DFT results

elementary step CHCHCHC* + O* → CCHCHC* + OH* on Mo(110) / harmonic transition-state theory on rev-vdW-DF2 (remark: this method missed its lab check on barriers) / log10 of the forward rate constant in s⁻¹ (200 °C, per site at unit coverages) -0.1 / log10 of the forward rate constant in s⁻¹ (300 °C, per site at unit coverages) 2.2 / log10 of the forward rate constant in s⁻¹ (400 °C, per site at unit coverages) 3.8 / log10 of the backward rate constant in s⁻¹ (300 °C, per site at unit coverages) 9.1
hydroxylated monoclinic ZrO2(001), with 7.5 bridging OH per nm², reaction O-H* + Zr(NMe2)4 → O-Zr(NMe2)3* + HNMe2 (first ligand exchange), 1.07 nm² cell / rev-vdW-DF2//r2SCAN+rVV10 (remark: r2SCAN+rVV10 missed its lab check on barriers; includes a rearrangement after desorption; no saddle was found; other bonds change too; the barrier from the intact adsorbed state is unknown) / overall barrier (largest rise from any state to a later one, desorption included) 0.09 eV
oxidation of the Si-Ge bond in the SiGe cluster model SiH(GeH3)(SiH3)-GeH3 by aqueous peracetic acid, one-step oxidation, [etchant] = 1 M, 3 extra explicit H2O / B3LYP-D4/C-PCM (remark: this method missed its lab check; ωB97M-V's barriers for Ge and SiGe are far above those from measured etch rates) / Gibbs energy rise at 25 °C (between the two points that set ωB97M-V's barrier) 108.4 kJ/mol
gas-phase reaction Si(OMe)3(OEt) → Si(OH)(OMe)3 + C2H4 / transition-state theory on r2SCAN-D4//PBE0-D3(BJ) (remark: not checked against measurements) / log10 of the high-pressure rate constant in s⁻¹ (200 °C) -13.7 / log10 of the high-pressure rate constant in s⁻¹ (300 °C) -8.9 / log10 of the high-pressure rate constant in s⁻¹ (400 °C) -5.5
amorphous In-Zn oxide (In:Zn = 1:3), Zn atom (neighbours O at 1.91, 2.00, 2.07 and 2.41 Å; H at 1.65 Å; nearest metal Zn at 2.86 Å; 1.65 Å from the defect) at an O vacancy holding one H (charge -1; as H on metal; the missing O was bonded to 4 Zn; nearest metals Zn at 1.3 Å, Zn at 1.7 Å, Zn at 1.7 Å, Zn at 2.8 Å and In at 3.3 Å) / r2SCAN meta-GGA (remark: such values missed their lab check; a learned potential made the glass; it may ionize in a larger cell; metals trap two of the electrons, and in HSE06 such forms are almost never as stable as charge +1; includes a lasting rearrangement of the glass) / quadrupole coupling C_Q of ⁶⁷Zn 18.2 MHz / field-gradient asymmetry η 0.57
In-Ga-Zn oxide (amorphous, 3:1:1 metal atomic ratio), O atom (of a hydroxyl; neighbours Zn at 2.12 Å (which has 4 O), In at 2.22 Å (6 O), In at 2.23 Å (5 O); H at 0.975 Å; 0.97 Å from the defect) at interstitial H (charge +1; as a hydroxyl; nearest metals In at 2.5 Å, Zn at 2.6 Å, In at 2.8 Å, In at 2.8 Å and Zn at 2.8 Å), broadened by 1 eV, energy scale aligned to the experimental peak of ZnO / r2SCAN with half a core hole (remark: such values missed their lab check; a learned potential made the glass; includes a lasting rearrangement of the glass) / onset of the O K-edge absorption (where the cross-section reaches 0.25 Mb) 533.23 eV / centroid of the O K-edge absorption (over 528 to 548 eV) 540.20 eV / peak energy of the O K-edge absorption (1st of 3 peaks) 535.6 eV / peak energy of the O K-edge absorption (2nd of 3 peaks) 539.3 eV / peak energy of the O K-edge absorption (3rd of 3 peaks) 541.3 eV
second transition state for Si–N bond cleavage in Si(NH2)3-NHSi(CH3)3 (SiCN cluster model) by HF in aqueous solution, 3 further explicit waters, etchant at 1 mol/L, associative path; at this point: H transfer / ωB97M-V/SMD//B3LYP-D4 / Si-N Wiberg bond order (bond to the leaving group) 0.59 / intrinsic atomic orbital charge on the central Si 1.77 e / intrinsic atomic orbital charge on the leaving N -1.02 e
fluorine-passivated wurtzite ZnO(10-10) with 11.9 fluorine atoms per nm², reaction Zn* + 2 F* + HI(g) → Zn vacancy + ZnFI(g) + HF(g) at a top Zn atom (originally bonded to 4 F and 1 O), 1.34 nm² surface cell / rev-vdW-DF2//r2SCAN+rVV10 (remark: r2SCAN+rVV10 missed its lab check on which materials etch; the surface is metastable, as it has a lower form) / overall reaction energy per atom removed 1.34 eV
non-polar orthorhombic HfO2 (space group Pbcn) doped with 25 cat.% Zr, zero pressure, one Hf24Zr8O64 SQS / r2SCAN meta-GGA / shortest edge of the pseudocubic cell 4.924 Å / middle edge of the pseudocubic cell 5.226 Å / longest edge of the pseudocubic cell 5.738 Å
α-cristobalite SiO2(101) with 4.9 single silanols per nm², Cl atom (in CH4Cl2HfN; bonded to Hf; one of 2 alike) of the adsorbed product of the step O-HfCl3* + MeNH2 → O-HfCl2(NHMe)* + HCl (earlier: HfCl4 binds at O-H and loses Cl as HCl), coverage 0.61 per nm² / r2SCAN ΔSCF on r2SCAN+rVV10 geometries (remark: its lab check passed, but had no case like this; the product may have lower forms) / core-level Cl 2p3/2 binding energy (from the vacuum level of the adsorbate-free surface, calibrated to one measured line) 204.71 eV
clean Si(001)-(2×1) capped with a single atomic layer of Ge, reaction As (adatom) + Ge (top layer) → As (top layer) + Ge (adatom) (an adatom's exchange into the top layer), 2.36 nm² surface cell / RPBE//r2SCAN+rVV10 (remark: not checked against measurements) / reaction energy -0.32 eV / reaction energy (to the product, at the best site found) -0.40 eV
polar orthorhombic (Pca21) Hf0.5Zr0.5O2 with Ce on 6.25% of the cation sites, (111) film at +3% biaxial strain, one quasi-random Hf15Zr15Ce2O64 cell, uniform polarization reversal through the tetragonal structure / r2SCAN meta-GGA (remark: not checked against measurements; the tetragonal structure is no minimum here, so the path may pass by others) / switching barrier 17.2 meV per formula unit / energy of the reversed state relative to the start, with the dopants left in place -9.6 meV per formula unit / spontaneous polarization (half the charge switched along c) 37.0 μC/cm²
cerium-doped SnO2 (space group P42/mnm) with 4.17% of the tin substituted (1.1×10²¹ dopant atoms/cm³), periodically doped with neutral impurities, r2SCAN cell parameters from before doping, excluding SOC / LAK on r2SCAN geometries (remark: not checked against measurements) / number of free carriers per dopant in the host's bands 0.00
β-Si3N4, Zn_i defect, net charge +2 e / HSE06 (partly with r2SCAN force constants) + T-matrix (remark: not checked against measurements; the defect's scattering is probably a little low; a weak resonance can come from the cell's size; this method makes the pure crystal's conductivity far too high; rough, as an atom is too loosely held to be harmonic) / resonant phonon-scattering frequency 1.1 THz
TiC in No. 225, interstitial Cu diffusion / RPBE on r2SCAN geometries (remark: not checked against measurements) / migration barrier (in all three dimensions) 2.08 eV / solution energy at the highest saddle (against bulk Cu) 7.37 eV / energy of the true interstitial above the lowest form, where it takes a host atom's site 0.53 eV / migration barrier as a true interstitial, never resting on a host atom's site 1.55 eV
wurtzite CoO(0001) with 5.7 bridging OH per nm² (a model of cobalt's native oxide), reaction aniline → NHPh* + H* (by N-H scission), 1.40 nm² cell / HSE06-D3(BJ)//r2SCAN+rVV10 (remark: not checked against measurements) / reaction energy (from the separated reactants to the adsorbed products) -0.92 eV
surface reaction P2_ads → 2 P_ads at the Ni/Si-terminated (111) surface of NiSi / harmonic transition-state theory on optB88-vdW//rev-vdW-DF2 (remark: the same calculation in rev-vdW-DF2 missed its lab check on barriers) / log10 of the forward rate constant in s⁻¹ (200 °C) 8.1 / log10 of the forward rate constant in s⁻¹ (300 °C) 8.9 / log10 of the forward rate constant in s⁻¹ (400 °C) 9.4 / log10 of the backward rate constant in s⁻¹ (300 °C, per site at unit coverages) 3.4
Si(001)-2×1:H (otherwise fully H-covered) at +1.5% in-plane strain, reaction Cl* + H* → HCl(g) (recombinative desorption; both atoms leave one Si atom) with both atoms from the first of two neighbouring top atoms that aren't dimerised (SiH-Cl and SiH-H), 2.44 nm² surface cell / ωB97M-V//r2SCAN+rVV10 (remark: r2SCAN+rVV10 missed its lab check on barriers) / activation barrier 2.98 eV / reverse barrier (from the adsorbed products) 0.57 eV
reaction Pt(PF3)2* → Pt(PF3)* + PF3* on Si-terminated PtSi(011) (axes b < a < c) / rev-vdW-DF2 / Pt-P distance in the transition state (breaking bond) 3.22 Å / magnitude of the transition state's imaginary frequency (rigid slab) 37 cm-1 / net Bader charge on the adsorbate in the transition state -0.61 e / zero-point correction to the forward barrier -0.03 eV
amorphous Ga-Zn-O with Ga:Zn = 2:1, Ga atom (neighbours O at 1.81, 1.84, 1.87 and 1.91 Å; nearest metal Zn at 2.77 Å; 4.71 Å from the defect) at an O vacancy (charge +1; the missing O was bonded to 2 Ga and 1 Zn; nearest metals Zn at 1.9 Å, Ga at 2.1 Å, Ga at 2.3 Å, Ga at 3.5 Å and Zn at 3.8 Å) / HSE06 on r2SCAN geometries (remark: not checked against measurements; a learned potential made the glass; this method's Ga and In couplings were 30 to 70% too small in two measured radicals; the isotropic part lacks core polarization; this form is never the stable one in HSE06) / isotropic ⁶⁹Ga hyperfine coupling 31.8 MHz / principal ⁶⁹Ga hyperfine value (smallest in size) 29.7 MHz / principal ⁶⁹Ga hyperfine value (middle in size) 30.1 MHz / principal ⁶⁹Ga hyperfine value (largest in size) 35.6 MHz
gas-phase dissociation RhCp(CO)(OH2) → Rh(CO)(OH2) + Cp / r2SCAN-D4//ωB97X-D3(BJ) (remark: not checked against measurements) / bond dissociation energy at 0 K 2.86 eV
Zr2Ga3 in Fdd2, r2SCAN structure, axes c < a < b / PBEsol + Boltzmann transport with a constant mean free path (remark: the same calculation in r2SCAN missed its lab check) / apparent carrier density from the size of the mean Hall coefficient at 295 K 1.33 ×10²² cm⁻³ / Hall mobility at 295 K per nm of mean free path 2.41 cm²/(V s)
Cl loss from SiCl(OSiH3)⁺ to give Si(OSiH3)⁺ in the gas phase / ωB97M-V//ωB97X-D3(BJ) (remark: not checked against measurements) / dissociation energy at 0 K 1.69 eV
polar o-Hf0.5Zr0.5O2 co-doped on the cation sublattice with Ga (12.5%) and Ta (12.5%), zero stress, single Hf12Zr12Ga4Ta4O64 SQS, homogeneous polarization switching via Pbcm, O ions crossing the cation planes / r2SCAN meta-GGA (remark: not checked against measurements) / energy of the reversed state relative to the start, with the dopants left in place -2.4 meV per formula unit / spontaneous polarization (half the charge switched along c) 92.7 μC/cm²
aqueous conversion of [YF3(OH)(H2O)4]⁻ (dodecahedral, singlet) to [YF3(OH)(H2O)2]⁻ (octahedral, singlet), any H2O consumed or released counted as liquid water / ωB97M-V/SMD//B3LYP-D4 with 12 explicit outer waters and a learned potential's vibrations (remark: not checked against measurements; unsure by about 10 kJ/mol) / standard Gibbs energy change at 25 °C 10.0 kJ/mol
reaction H2* + I* → HI* + H* on Al/Sc-terminated Al3Sc(111) / harmonic transition-state theory on RPBE//rev-vdW-DF2 (remark: a lower path, on which other bonds change too, may exist) / log10 of the forward rate constant in s⁻¹ (200 °C, per site at unit coverages) -2.6 / log10 of the forward rate constant in s⁻¹ (300 °C, per site at unit coverages) 0.0 / log10 of the forward rate constant in s⁻¹ (400 °C, per site at unit coverages) 1.9 / log10 of the backward rate constant in s⁻¹ (300 °C, per site at unit coverages) 10.0
baddeleyite-type HfO2, Rh_Hf defect, μ_tot(q = +2) = 3 μB, μ_tot(q = +1) = 2 μB / r2SCAN meta-GGA (remark: the same atoms are lower as another defect; the spin is unsure; one charge would lose its carrier to a band) / mass-weighted displacement ΔQ between the charge states (+2/+1) 1.53 amu^½ Å / largest displacement of an atom between the charge states (+2/+1) 0.10 Å
oxidation of the Si–Ge bond in SiH2(GeH3)-GeH3 (a cluster model of SiGe) by aqueous H2O2 in the presence of F⁻, stepwise oxidation mechanism, with 3 additional explicit waters, etchant as a preformed complex at 1 M / ωB97M-V/C-PCM//B3LYP-D4 (remark: this method missed its lab check) / Gibbs energy of the reactant complex relative to the separated reactants (25 °C) 37.5 kJ/mol / Gibbs energy of the first transition state relative to the separated reactants (Si-O forms and H transfer, 25 °C) 65.3 kJ/mol / Gibbs energy of the intermediate relative to the separated reactants (adduct, 25 °C) 61.8 kJ/mol / Gibbs energy of the second transition state relative to the separated reactants (Ge-O forms, Si-Ge breaks, O-O breaks and H transfer, 25 °C) 96.7 kJ/mol / Gibbs energy of the product complex relative to the separated reactants (25 °C) -386.6 kJ/mol
SrBi3 in Pm-3m, r2SCAN structure / HSE06 + Boltzmann transport with a constant mean free path (remark: the same calculation in r2SCAN missed its lab check; without dispersion, so weakly bound layers or chains may lie too far apart) / apparent carrier density from the size of the mean Hall coefficient at 295 K 4.68 ×10²² cm⁻³ / Hall mobility at 295 K per nm of mean free path 1.02 cm²/(V s)
O vacancy with added N near the amorphous Al2O3/amorphous InGa3Zn2O8 interface, in the amorphous InGa3Zn2O8, 1.1 Å away from interface 1 / HISS (remark: one site in one model; a lower structure may be missing; includes a wider rearrangement of the stack; an unsure charge correction; its depth differs with its charge; not checked against measurements) / passivation reaction energy (negative if exothermic) exchanging atoms with N2 molecules (Fermi level at mid-gap of amorphous InGa3Zn2O8) 1.70 eV / passivation reaction energy (negative if exothermic) from NH3, releasing 3/2 H2 (Fermi level at mid-gap of amorphous InGa3Zn2O8) 2.93 eV
Cu(111) with 1.1 Cl per nm² on its terrace, etch step *Cu + *Cl → CuCl(g) (the Cu is an adatom, and takes Cl from the terrace), 0.88 nm² cell / transition-state theory on RPBE//r2SCAN+rVV10 (remark: not checked against measurements; a higher saddle may lie on the way; the products lie above the transition state) / log10 of the rate constant of crossing the barrier in s⁻¹ (25 °C) 11.0 / log10 of the rate constant of crossing the barrier in s⁻¹ (250 °C) 11.6 / log10 of the rate constant of crossing the barrier in s⁻¹ (600 °C) 11.9
gaseous MoCl4(NEtMe), name: tetrachloro(ethylmethylamido)molybdenum / ωB97M-V//ωB97X-D3(BJ) (remark: not checked against measurements; far from the other functionals) / vertical ionization energy 8.59 eV